Q: What does r2SCAN meta-GGA give for Ir8Ge in I4/mmm (+2% biaxial strain in the (110) plane)?
A: The a-axis length is 8.143 Å, the lattice constant c is 3.967 Å, the ρ_calc is 20.35 g/cm³, the mean nearest-neighbour distance is 2.667 Å, the min. Ge–1NN distance is 2.678 Å and the longest center-to-vertex distance in the Ge coordination polyhedron is 2.864 Å.

Q: What does r2SCAN meta-GGA give for MoRu6 in C2/m (-0.8% equibiaxial strain in (001))?
A: The a-axis length is 8.485 Å, the cell length b is 3.776 Å, the lattice constant c is 6.082 Å, the ρ_calc is 12.10 g/cm³, the mean nearest-neighbour distance is 2.664 Å and the min. Mo–1NN distance is 2.687 Å.

Q: What does DFT (PBEsol) give for EuSrTi2O6 in I-42m?
A: The a-axis length is 5.456 Å, the lattice constant c is 7.842 Å, the ρ_calc is 6.135 g/cm³, the mean nearest-neighbour distance is 2.073 Å, the min. Sr–1NN distance is 2.570 Å and the longest center-to-vertex distance in the Sr coordination polyhedron is 2.954 Å.

Task: estimate the r2SCAN meta-GGA result for AgCu3Zn4 in P4/mmm (under uniaxial strain of +1.5% in the [001] direction).
Answer: a-axis length 3.947 Å, lattice constant c 6.815 Å, ρ_calc 8.760 g/cm³, mean nearest-neighbour distance 2.575 Å and longest center-to-vertex distance in the Ag coordination polyhedron 2.791 Å

Q: What does DFT (PBEsol) give for Fe6InSi in R-3m (non-spin-polarized)?
A: The a-axis length is 3.936 Å, the lattice constant c is 20.52 Å, the ρ_calc is 8.651 g/cm³ and the mean nearest-neighbour distance is 2.325 Å.

Task: estimate the DFT (PBEsol) result for Ni2Fe in P2/m.
Answer: a-axis length 4.290 Å, cell length b 2.466 Å, lattice constant c 6.043 Å, ρ_calc 9.001 g/cm³, mean nearest-neighbour distance 2.442 Å and conventional-cell β 90.62 deg
Experimentally, Ni2Fe (awaruite, Pm-3m) has a density of 8.1 g/cm³ (natural mineral, specific gravity, minor Co, S and SiO2).

Task: estimate the r²SCAN+D3(BJ) result for Hf2VTe6 in C2/m.
Answer: a-axis length 17.78 Å, cell length b 3.861 Å, lattice constant c 8.258 Å, ρ_calc 7.251 g/cm³, mean nearest-neighbour distance 2.813 Å and conventional-cell β 108.6 deg

Q: What does r²SCAN+D3(BJ) give for 3R-NbS2 (under uniaxial strain of +2% in the [11-20] direction)?
A: The a-axis length is 3.327 Å, the lattice constant c is 18.11 Å, the ρ_calc is 4.446 g/cm³, the mean nearest-neighbour distance is 2.466 Å, the min. S–1NN distance is 2.465 Å and the longest center-to-vertex distance in the S coordination polyhedron is 2.483 Å.
Experimentally, unstrained NbS2 (rhombohedral, R3m) has a = 3.33, c = 17.91 Å and a density of 4.4 g/cm³ (298 K).